DFT results

1. low-density non-crystalline InGaZnO4 (mass density 4.75 g/cm³), O atom (bonded to 1 In, 1 Ga and 2 Zn at 1.90 to 2.22 Å), defect-free, quenched sample 3: HSE06 on r2SCAN geometries (remark: such values missed their lab check; a learned potential made the glass) ¹⁷O quadrupole coupling constant (C_Q) 2.06 MHz